{"compound": "clean m-HfO2(001)", "system": "surface O atom (bonded to 2 Hf, and to Si of the adsorbate; 0.2 Å below the adsorbate-free surface's top heavy atom; one of 2 alike) beside intact adsorbed Si2Cl6, coverage 0.95 per nm²", "method": "r2SCAN+rVV10", "remark": "the surface is metastable, as it has a lower form; at best metastable, as a reacted form is lower", "smallest bonded O–Hf distance [Å]": 2.16, "longest O–Hf bond length [Å]": 2.44, "r(O_surf–Si_ads) [Å]": 1.79}